formula & space group & functional & result \\
\hline
Sn2Ga3AgCa3 & P-62m, hexagonal & r2SCAN & density of states at the Fermi energy including spin-orbit interaction 0.22 per eV per atom \\
BaMg3Sn2 & C2/m & r2SCAN & single-crystal elastic constant C46 5.0 GPa \\